{"formula": "NbV4Ru5", "sg": "P4/mmm", "xc": "DFT (r2SCAN)", "EFG Vzz (Nb) [×10²¹ V/m²]": -2.54, "quadrupole asymmetry parameter for niobium": 0.00, "Nb quadrupolar coupling constant CQ (absolute value) [MHz]": 19.7, "highest NQR transition frequency for Nb [MHz]": 3.28}
{"formula": "Zn5Y", "sg": "No. 191", "xc": "DFT (r2SCAN)", "EFG Vzz (Y) [×10²¹ V/m²]": -1.72, "quadrupole asymmetry parameter for yttrium": 0.01}
{"formula": "Ni2LaBaAs2", "sg": "No. 164", "xc": "DFT (r2SCAN)", "EFG Vzz (As) [×10²¹ V/m²]": -5.89, "quadrupole asymmetry parameter for arsenic": 0.00, "As quadrupolar coupling constant CQ (absolute value) [MHz]": 44.3, "highest NQR transition frequency for As [MHz]": 22.1}
{"formula": "CuRb2BrCl3", "sg": "No. 41", "xc": "r2SCAN+U+rVV10", "EFG Vzz (Cu) [×10²¹ V/m²]": -12.3, "quadrupole asymmetry parameter for copper": 0.02, "Cu quadrupolar coupling constant CQ (absolute value) [MHz]": 65.3, "highest NQR transition frequency for Cu [MHz]": 32.6, "EFG Vzz (Br) [×10²¹ V/m²]": 24.6, "quadrupole asymmetry parameter for bromine": 0.15}
{"formula": "BiCs3F6", "sg": "No. 14", "xc": "DFT (r2SCAN)", "EFG Vzz (Bi) [×10²¹ V/m²]": 2.89, "quadrupole asymmetry parameter for bismuth": 0.34, "Bi quadrupolar coupling constant CQ (absolute value) [MHz]": 29.5, "highest NQR transition frequency for Bi [MHz]": 4.87}
{"formula": "CoFe2Ti3", "sg": "No. 123", "xc": "DFT (r2SCAN)", "EFG Vzz (Fe) [×10²¹ V/m²]": 0.25, "quadrupole asymmetry parameter for iron": 0.00, "EFG Vzz (Co) [×10²¹ V/m²]": -0.49, "quadrupole asymmetry parameter for cobalt": 0.00, "Co quadrupolar coupling constant CQ (absolute value) [MHz]": 4.98, "highest NQR transition frequency for Co [MHz]": 1.07}
{"formula": "Sn7Zn2Ba3", "sg": "No. 65", "xc": "DFT (r2SCAN)", "EFG Vzz (Zn) [×10²¹ V/m²]": 0.73, "quadrupole asymmetry parameter for zinc": 0.01, "Zn quadrupolar coupling constant CQ (absolute value) [MHz]": 2.16, "highest NQR transition frequency for Zn [MHz]": 0.649}
{"formula": "KBaI2Br", "sg": "Cmcm", "xc": "r2SCAN+rVV10", "EFG Vzz (K) [×10²¹ V/m²]": -0.57, "quadrupole asymmetry parameter for potassium": 0.27, "K quadrupolar coupling constant CQ (absolute value) [MHz]": 0.830, "highest NQR transition frequency for K [MHz]": 0.420, "EFG Vzz (Ba) [×10²¹ V/m²]": -4.13, "quadrupole asymmetry parameter for barium": 0.52}
{"formula": "WMo2Te4Se2", "sg": "P3m1", "xc": "r2SCAN+rVV10", "EFG Vzz (W) [×10²¹ V/m²]": -16.4, "quadrupole asymmetry parameter for tungsten": 0.00}
{"formula": "VCeRbO5", "sg": "No. 15", "xc": "DFT (r2SCAN)", "EFG Vzz (V) [×10²¹ V/m²]": -0.93, "quadrupole asymmetry parameter for vanadium": 0.57, "V quadrupolar coupling constant CQ (absolute value) [MHz]": 1.17, "highest NQR transition frequency for V [MHz]": 0.242}
{"formula": "SrNb2O3(PO4)2", "sg": "R-3m", "xc": "DFT (r2SCAN)", "EFG Vzz (Sr) [×10²¹ V/m²]": -3.67, "quadrupole asymmetry parameter for strontium": 0.00, "Sr quadrupolar coupling constant CQ (absolute value) [MHz]": 27.1, "highest NQR transition frequency for Sr [MHz]": 4.51, "EFG Vzz (Nb) [×10²¹ V/m²]": -3.64, "quadrupole asymmetry parameter for niobium": 0.00}
{"formula": "NpBiCeN2", "sg": "No. 107", "xc": "DFT (r2SCAN)", "EFG Vzz (Bi) [×10²¹ V/m²]": -63.2, "quadrupole asymmetry parameter for bismuth": 0.00, "Bi quadrupolar coupling constant CQ (absolute value) [MHz]": 644, "highest NQR transition frequency for Bi [MHz]": 107}
{"formula": "GaPt2MgSr", "sg": "No. 119", "xc": "DFT (r2SCAN)", "EFG Vzz (Sr) [×10²¹ V/m²]": 6.50, "quadrupole asymmetry parameter for strontium": 0.00, "Sr quadrupolar coupling constant CQ (absolute value) [MHz]": 47.9, "highest NQR transition frequency for Sr [MHz]": 7.98, "EFG Vzz (Mg) [×10²¹ V/m²]": 0.37, "quadrupole asymmetry parameter for magnesium": 0.00}
{"formula": "CaO2", "sg": "No. 63", "xc": "DFT (r2SCAN)", "EFG Vzz (Ca) [×10²¹ V/m²]": 1.24, "quadrupole asymmetry parameter for calcium": 0.77, "Ca quadrupolar coupling constant CQ (absolute value) [MHz]": 1.22, "highest NQR transition frequency for Ca [MHz]": 0.245, "EFG Vzz (O) [×10²¹ V/m²]": 30.1, "quadrupole asymmetry parameter for oxygen": 0.04}
{"formula": "MgSr3Ge2", "sg": "No. 72", "xc": "DFT (r2SCAN)", "EFG Vzz (Mg) [×10²¹ V/m²]": -0.063, "quadrupole asymmetry parameter for magnesium": 0.58, "Mg quadrupolar coupling constant CQ (absolute value) [MHz]": 0.305, "highest NQR transition frequency for Mg [MHz]": 0.086, "EFG Vzz (Ge) [×10²¹ V/m²]": -6.40, "quadrupole asymmetry parameter for germanium": 0.85}
{"formula": "A15 OsMo3", "sg": "No. 223", "xc": "DFT (r2SCAN)", "EFG Vzz (Mo) [×10²¹ V/m²]": 2.76, "quadrupole asymmetry parameter for molybdenum": 0.00, "Mo quadrupolar coupling constant CQ (absolute value) [MHz]": 1.47, "highest NQR transition frequency for Mo [MHz]": 0.440, "EFG Vzz (Os) [×10²¹ V/m²]": 0.00}